gas-phase reaction BiCl2(SH) → BiCl2 + SH by a collision-limit estimate on ωB97M-V//PBE0-D3(BJ) (remark: not checked against measurements) → upper limit of log10 k∞ (k∞ in s⁻¹) at 200 °C -6.9, upper limit of log10 k∞ (k∞ in s⁻¹) at 300 °C -2.7, upper limit of log10 k∞ (k∞ in s⁻¹) at 400 °C 0.3
gas-phase reaction Mo(OtBu)5 → Mo(OtBu)4 + OtBu by a collision-limit estimate on r2SCAN-D4//PBE0-D3(BJ) (remark: not checked against measurements; a ground state's spin is unsure) → upper limit of log10 k∞ (k∞ in s⁻¹) at 200 °C -9.8, upper limit of log10 k∞ (k∞ in s⁻¹) at 300 °C -4.5, upper limit of log10 k∞ (k∞ in s⁻¹) at 400 °C -0.8
gas-phase reaction Hf(CF3)Cl3 → Hf(CF3)Cl2 + Cl by a collision-limit estimate on ωB97M-V//PBE0-D3(BJ) (remark: not checked against measurements; a species has a lower, rearranged form) → upper limit of log10 k∞ (k∞ in s⁻¹) at 200 °C -39.3, upper limit of log10 k∞ (k∞ in s⁻¹) at 300 °C -29.3, upper limit of log10 k∞ (k∞ in s⁻¹) at 400 °C -22.2
gas-phase reaction [Sc(SiH3)3]2 → 2 Sc(SiH3)3 by a collision-limit estimate on PBE0-D3(BJ) (remark: not checked against measurements) → upper limit of log10 k∞ (k∞ in s⁻¹) at 200 °C -17.2, upper limit of log10 k∞ (k∞ in s⁻¹) at 300 °C -10.2, upper limit of log10 k∞ (k∞ in s⁻¹) at 400 °C -5.3
the gas-phase reaction Hf(NMe2)4(NH3) → Hf(NMe2)4 + NH3 by a collision-limit estimate on r2SCAN-D4//PBE0-D3(BJ) (remark: not checked against measurements; at the collision or kT/h limit) → upper limit of log10 k∞ (k∞ in s⁻¹) at 200 °C 13.0
gas-phase reaction VCl2 → VCl + Cl by a collision-limit estimate on CCSD(T)//PBE0-D3(BJ) (remark: not checked against measurements; the program warned about an electronic state; a large T1 diagnostic) → upper limit of log10 k∞ (k∞ in s⁻¹) at 200 °C -35.5, upper limit of log10 k∞ (k∞ in s⁻¹) at 300 °C -26.3, upper limit of log10 k∞ (k∞ in s⁻¹) at 400 °C -19.9
gas-phase reaction MoF5(OtBu) → MoF5 + OtBu by a collision-limit estimate on ωB97M(2)//PBE0-D3(BJ) (remark: not checked against measurements) → upper limit of log10 k∞ (k∞ in s⁻¹) at 200 °C -13.1, upper limit of log10 k∞ (k∞ in s⁻¹) at 300 °C -7.4, upper limit of log10 k∞ (k∞ in s⁻¹) at 400 °C -3.4
gas-phase reaction Sb(CF3)3 → Sb(CF3)2 + CF3 by a collision-limit estimate on PBE0-D3(BJ) (remark: not checked against measurements) → upper limit of log10 k∞ (k∞ in s⁻¹) at 200 °C -3.9, upper limit of log10 k∞ (k∞ in s⁻¹) at 300 °C 0.2, upper limit of log10 k∞ (k∞ in s⁻¹) at 400 °C 3.1
gas-phase reaction FeF → Fe + F by a collision-limit estimate on ωB97M-V//PBE0-D3(BJ) (remark: not checked against measurements; a ground state's spin is unsure) → upper limit of log10 k∞ (k∞ in s⁻¹) at 200 °C -33.2, upper limit of log10 k∞ (k∞ in s⁻¹) at 300 °C -24.7, upper limit of log10 k∞ (k∞ in s⁻¹) at 400 °C -18.8
the gas-phase reaction Ge(OH)4 → Ge(OH)3 + OH by a collision-limit estimate on ωB97M(2)//PBE0-D3(BJ) (remark: not checked against measurements) → upper limit of log10 k∞ (k∞ in s⁻¹) at 200 °C -30.3, upper limit of log10 k∞ (k∞ in s⁻¹) at 300 °C -21.8, upper limit of log10 k∞ (k∞ in s⁻¹) at 400 °C -15.8
the gas-phase reaction SiCl3(acac) → SiCl3 + acac, acac: acetylacetonato by a collision-limit estimate on PBE0-D3(BJ) (remark: not checked against measurements) → upper limit of log10 k∞ (k∞ in s⁻¹) at 200 °C -21.9, upper limit of log10 k∞ (k∞ in s⁻¹) at 300 °C -14.4, upper limit of log10 k∞ (k∞ in s⁻¹) at 400 °C -9.2
gas-phase reaction Mn(CF3)(CO)5 → Mn(CO)5 + CF3 by a collision-limit estimate on r2SCAN-D4//PBE0-D3(BJ) (remark: not checked against measurements) → upper limit of log10 k∞ (k∞ in s⁻¹) at 200 °C -5.0, upper limit of log10 k∞ (k∞ in s⁻¹) at 300 °C -0.9, upper limit of log10 k∞ (k∞ in s⁻¹) at 400 °C 2.0